DFT results

1. SrBe2As2 (strontium beryllium arsenide) (I4/mmm): BEEF-vdW elastic constant C13 27.25 GPa, elastic constant C33 111.8 GPa, elastic constant C44 16.11 GPa, isotropic Poisson ratio (VRH) 0.294, longitudinal acoustic velocity (polycrystalline average) 4.670 km/s, speed of sound (shear waves, polycrystal) 2.521 km/s
2. ordered AlP0.4As0.6 (I-4m2): DFT (PBEsol) elastic constant C13 59.05 GPa, elastic constant C33 114.4 GPa, elastic constant C44 54.17 GPa, isotropic Poisson ratio (VRH) 0.272, calculated Vickers hardness (empirical relation) 6.318 GPa, longitudinal acoustic velocity (polycrystalline average) 6.469 km/s
3. Cd5HgSSe5 (R3): DFT (PBEsol) elastic constant C13 38.30 GPa, elastic constant C33 84.03 GPa, elastic constant C44 12.99 GPa, isotropic Poisson ratio (VRH) 0.370, longitudinal acoustic velocity (polycrystalline average) 3.499 km/s, speed of sound (shear waves, polycrystal) 1.591 km/s
4. intermetallic Sr2MgLi (P4mm): DFT (PBEsol) elastic constant C13 10.79 GPa, elastic constant C33 31.01 GPa, elastic constant C44 14.30 GPa, direction-averaged ω_p 3.220 eV, intraband plasma frequency ω_p (E ∥ ab) 3.398 eV, direction-averaged ρλ 25.54 10⁻¹⁶ Ω m²
5. intermetallic LaNi2In (R-3m): DFT (PBEsol) elastic constant C13 48.16 GPa, elastic constant C33 99.63 GPa, elastic constant C44 29.19 GPa, direction-averaged ω_p 4.500 eV, intraband plasma frequency ω_p (E ∥ ab) 5.078 eV, c-axis Drude plasma frequency 3.031 eV
6. NaLiTlSb (sodium lithium thallium antimonide) (R3m): DFT (PBEsol) (remark: doubtful: it relaxed to a cell whose proportions differ from the given one's by over 8%) elastic constant C13 13.14 GPa, elastic constant C33 16.13 GPa, elastic constant C44 3.52 GPa, isotropic Poisson ratio (VRH) 0.342, longitudinal acoustic velocity (polycrystalline average) 2.211 km/s, speed of sound (shear waves, polycrystal) 1.085 km/s
7. intermetallic Sr2EuAl (P4mm): hybrid DFT (HSE06) elastic constant C13 12.03 GPa, elastic constant C33 24.22 GPa, elastic constant C44 14.92 GPa, highest spin moment of any atom 7.053 μ_B, isotropic Poisson ratio (VRH) 0.202, longitudinal acoustic velocity (polycrystalline average) 3.153 km/s
8. Cs4BeAs2 (R-3m): hybrid DFT (HSE06) elastic constant C13 5.53 GPa, elastic constant C33 31.78 GPa, elastic constant C44 4.34 GPa, isotropic Poisson ratio (VRH) 0.303, longitudinal acoustic velocity (polycrystalline average) 2.385 km/s, speed of sound (shear waves, polycrystal) 1.268 km/s
9. intermetallic Sc2HfCu (P4/mmm): hybrid DFT (HSE06) elastic constant C13 58.48 GPa, elastic constant C33 131.2 GPa, elastic constant C44 48.46 GPa, isotropic Poisson ratio (VRH) 0.285, longitudinal acoustic velocity (polycrystalline average) 4.513 km/s, speed of sound (shear waves, polycrystal) 2.476 km/s
10. intermetallic LaGd2In3 (P4/mmm): DFT (PBEsol) elastic constant C13 51.24 GPa, elastic constant C33 93.73 GPa, elastic constant C44 51.41 GPa, highest spin moment of any atom 7.182 μ_B, isotropic Poisson ratio (VRH) 0.279, longitudinal acoustic velocity (polycrystalline average) 3.371 km/s
11. MgGdPtGe2 (magnesium gadolinium platinum germanide) (I-4m2): DFT (PBEsol) elastic constant C13 74.65 GPa, elastic constant C33 185.6 GPa, elastic constant C44 65.04 GPa, highest spin moment of any atom 6.953 μ_B, isotropic Poisson ratio (VRH) 0.275, longitudinal acoustic velocity (polycrystalline average) 4.368 km/s
12. ZnIn4P4S (R3m): DFT (PBEsol) elastic constant C13 38.53 GPa, elastic constant C33 123.6 GPa, elastic constant C44 27.33 GPa, isotropic Poisson ratio (VRH) 0.297, longitudinal acoustic velocity (polycrystalline average) 4.831 km/s, speed of sound (shear waves, polycrystal) 2.596 km/s
13. MgGeN2 (I-42d): SG4 elastic constant C13 139.3 GPa, elastic constant C33 174.5 GPa, elastic constant C44 135.5 GPa, isotropic Poisson ratio (VRH) 0.289, longitudinal acoustic velocity (polycrystalline average) 7.679 km/s, speed of sound (shear waves, polycrystal) 4.181 km/s
14. ordered Hf0.25Zr0.75I2 (R3m): rVV10 elastic constant C13 13.21 GPa, elastic constant C33 41.66 GPa, elastic constant C44 9.26 GPa, isotropic Poisson ratio (VRH) 0.255
15. AgHg2ScSe4 (silver mercury scandium selenide) (I-42m): DFT (PBEsol) elastic constant C13 49.82 GPa, elastic constant C33 62.04 GPa, elastic constant C44 13.78 GPa, isotropic Poisson ratio (VRH) 0.412, longitudinal acoustic velocity (polycrystalline average) 3.203 km/s, speed of sound (shear waves, polycrystal) 1.236 km/s
16. Ca2Zn2O2SeTe (P3m1): DFT (PBEsol) elastic constant C13 35.57 GPa, elastic constant C33 84.25 GPa, elastic constant C44 24.92 GPa, isotropic Poisson ratio (VRH) 0.294, longitudinal acoustic velocity (polycrystalline average) 4.560 km/s, speed of sound (shear waves, polycrystal) 2.461 km/s
17. intermetallic Fe4Ni5 (I4/mmm): DFT (PBEsol) elastic constant C13 185.7 GPa, elastic constant C33 260.6 GPa, elastic constant C44 112.2 GPa, highest spin moment of any atom 2.643 μ_B, isotropic Poisson ratio (VRH) 0.340, longitudinal acoustic velocity (polycrystalline average) 5.935 km/s
18. ScInAl2N4 (scandium indium aluminum nitride) (R-3m): DFT (PBEsol) elastic constant C13 93.99 GPa, elastic constant C33 491.9 GPa, elastic constant C44 133.3 GPa, isotropic Poisson ratio (VRH) 0.229, longitudinal acoustic velocity (polycrystalline average) 8.709 km/s, speed of sound (shear waves, polycrystal) 5.163 km/s
19. TaNiGe (tantalum nickel germanide) (P-6m2): DFT (PBEsol) elastic constant C13 166.8 GPa, elastic constant C33 259.2 GPa, elastic constant C44 105.7 GPa, isotropic Poisson ratio (VRH) 0.324, longitudinal acoustic velocity (polycrystalline average) 5.132 km/s, speed of sound (shear waves, polycrystal) 2.618 km/s
20. GaAl4P2As3 (I-4m2): DFT-LDA elastic constant C13 58.58 GPa, elastic constant C33 122.8 GPa, elastic constant C44 58.96 GPa, isotropic Poisson ratio (VRH) 0.258, calculated Vickers hardness (empirical relation) 6.978 GPa, longitudinal acoustic velocity (polycrystalline average) 6.254 km/s
21. intermetallic V2MoAu (P4/mmm): HSEsol elastic constant C13 169.3 GPa, elastic constant C33 333.2 GPa, elastic constant C44 70.37 GPa, isotropic Poisson ratio (VRH) 0.368, longitudinal acoustic velocity (polycrystalline average) 5.291 km/s, speed of sound (shear waves, polycrystal) 2.416 km/s
22. intermetallic CuRh3 (I4/mmm): HISS elastic constant C13 189.0 GPa, elastic constant C33 378.0 GPa, elastic constant C44 152.3 GPa, isotropic Poisson ratio (VRH) 0.298, longitudinal acoustic velocity (polycrystalline average) 5.896 km/s, speed of sound (shear waves, polycrystal) 3.163 km/s
23. MgZn3S2Te2 (R3m): DFT-LDA elastic constant C13 38.31 GPa, elastic constant C33 112.7 GPa, elastic constant C44 6.67 GPa, isotropic Poisson ratio (VRH) 0.381, longitudinal acoustic velocity (polycrystalline average) 4.121 km/s, speed of sound (shear waves, polycrystal) 1.808 km/s
24. Mg2Zn3STe4 (R3m): DFT (PBEsol) elastic constant C13 28.79 GPa, elastic constant C33 83.93 GPa, elastic constant C44 16.68 GPa, isotropic Poisson ratio (VRH) 0.316, longitudinal acoustic velocity (polycrystalline average) 3.970 km/s, speed of sound (shear waves, polycrystal) 2.058 km/s
25. Cs2CuAuBr6 (I4/mmm): DFT (PBEsol) elastic constant C13 5.65 GPa, elastic constant C33 29.78 GPa, elastic constant C44 6.21 GPa, isotropic Poisson ratio (VRH) 0.274, longitudinal acoustic velocity (polycrystalline average) 2.256 km/s, speed of sound (shear waves, polycrystal) 1.259 km/s
26. LaLuO3 (lanthanum lutetium oxide) (P63/mmc): DFT (PBEsol) elastic constant C13 90.74 GPa, elastic constant C33 198.3 GPa, elastic constant C44 65.88 GPa, isotropic Poisson ratio (VRH) 0.312, longitudinal acoustic velocity (polycrystalline average) 5.372 km/s, speed of sound (shear waves, polycrystal) 2.810 km/s
27. Tl3BiSe3 (R3m): DFT (PBEsol) elastic constant C13 19.26 GPa, elastic constant C33 26.26 GPa, elastic constant C44 8.36 GPa, isotropic Poisson ratio (VRH) 0.335, longitudinal acoustic velocity (polycrystalline average) 2.004 km/s, speed of sound (shear waves, polycrystal) 0.999 km/s
28. HfTiWPd (P4mm): DFT (PBEsol) elastic constant C13 134.1 GPa, elastic constant C33 259.5 GPa, elastic constant C44 68.89 GPa, direction-averaged ω_p 4.646 eV, intraband plasma frequency ω_p (E ∥ ab) 5.025 eV, c-axis Drude plasma frequency 3.776 eV
29. intermetallic TaCo2Al (P4/mmm): hybrid DFT (HSE06) elastic constant C13 144.1 GPa, elastic constant C33 380.6 GPa, elastic constant C44 124.5 GPa, isotropic Poisson ratio (VRH) 0.297, longitudinal acoustic velocity (polycrystalline average) 5.779 km/s, speed of sound (shear waves, polycrystal) 3.103 km/s
30. intermetallic Ti2Au (I4/mmm): DFT (PBEsol) elastic constant C13 141.0 GPa, elastic constant C33 176.7 GPa, elastic constant C44 98.51 GPa, direction-averaged ω_p 3.798 eV, intraband plasma frequency ω_p (E ∥ ab) 3.721 eV, c-axis Drude plasma frequency 3.947 eV
31. ordered ZrS0.5Se1.5 (P-3m1): BEEF-vdW elastic constant C13 3.16 GPa, elastic constant C33 15.11 GPa, elastic constant C44 3.50 GPa, isotropic Poisson ratio (VRH) 0.223
32. KIrS2 (potassium iridium sulfide) (R3m): DFT (PBEsol) elastic constant C13 40.82 GPa, elastic constant C33 97.62 GPa, elastic constant C44 29.38 GPa, isotropic Poisson ratio (VRH) 0.277, longitudinal acoustic velocity (polycrystalline average) 4.570 km/s, speed of sound (shear waves, polycrystal) 2.537 km/s